compound  system  theory  remark  result
amorphous InGaZnO_x (In/Ga/Zn molar ratio 2/1/3)  O atom (bonded to 1 In and 3 Zn; 3.62 Å from the defect) at an O vacancy holding two H (charge 0; as two H on metals; the missing O was bonded to 3 In and 1 Zn; nearest metals In at 2.0 Å, Zn at 2.3 Å, In at 2.5 Å, In at 2.5 Å and Zn at 2.6 Å)  r2SCAN  not checked against measurements; a learned potential made the glass; with the core hole its sign may differ  initial-state contribution to the O 1s binding energy shift from the average over O atoms in the defect-free film -0.69 eV; initial-state chemical shift of the O 1s XPS binding energy from the same atom's defect-free value -0.03 eV
α-Al2O3 (0001) (hydroxylated, bridging OH: 15.3 nm⁻²)  O atom (in C5CrO5; bonded to C; 5.4 Å above the adsorbate-free surface's top heavy atom) of the adsorbed product of the step Cr(CO)6 → Cr(CO)5* + CO, adsorbed at a surface density of 0.73 × 10¹⁴ per cm²  r²SCAN+rVV10  the product may have lower forms  O-C bond distance 1.15 angstrom
SiO2 on Si(111) (model 2)  O atom (bonded to 2 Si at 1.61 to 1.66 Å with an angle of 140°; 3.8 Å from the defect's centre; at the interface) at a Si dangling bond (backed by three Si, a centre of the Pb family) (charge 0; spin moment 1 μB; 1.6 Å into the Si from the interface) in a stack  PBEsol ΔSCF on HSE06 geometries  atoms' shifts narrowly missed their lab check; one small model of the interface  initial-state (IS) core-level shift ΔEIS of O 1s, with the mean binding energy inside the defect-free amorphous SiO2 taken as zero 0.00 eV; screening contribution to the O 1s binding-energy shift with respect to the average inside the a-SiO2 without the defect -1.02 eV
Ni(iPr-amd)2 adsorbed on Ni/Si-terminated NiSi(111) precovered with 2.6 H per nm²  1.54 nm² cell, iPr-amd: N,N'-diisopropylacetamidinate  optB88-vdW//rev-vdW-DF2  the same calculation in rev-vdW-DF2 missed its lab check on clean surfaces; the layer rearranges into a higher form than its reference, and a lower one may exist  adsorbate binding energy (negative = attractive) -3.78 eV
P on Si's site with added H near the interface of nitrided SiO2 on the polar faces of 4H-SiC  interface 1 of nitrided SiO2 on Si-face 4H-SiC (0001), 3.3 Å into the 4H-SiC  HISS  one site in one model; the passivant doesn't stay bonded at the defect; its depth differs with its charge; the same calculation in HSE06 missed its lab check  E(+2/+1) − EV in terms of the 4H-SiC valence band edge 1.16 eV
OH⁻-mediated cleavage of the Si–N bond in the Si-rich SiN_x cluster Si(SiH3)2(NH2)–NHSiH3 in aqueous solution  3 extra explicit H2O, [etchant] = 1 M, associative pathway  PBE0-D3(BJ)/SMD//B3LYP-D4  this method missed its lab check; ωB97M-V's Si-N barriers are far below those from measured etch rates  free energy of activation ΔG_act (25 °C, max. rise from reactants or any prior minimum) 60.5 kJ/mol; log10 of the per-bond transition state theory rate in s⁻¹ at 25 °C in 1 M etchant 2.2
wurtzite GaN alloyed with Mg and Sn at 12.5% and 12.5% of the cation sites, respectively  zero pressure, one Ga36Mg6Sn6N48 SQS, single-domain state  HSE06  not checked against measurements  e33 1.00 C/m²; e31 -0.47 C/m²; e15 -0.32 C/m²; e31,eff of a substrate-clamped thin film -0.76 C/m²
NH2 adsorbed on Al-terminated Ni2Al3(10-11)  -  rev-vdW-DF2  this method missed its lab check  formation energy referenced to gas-phase NH3 and H2 -1.64 eV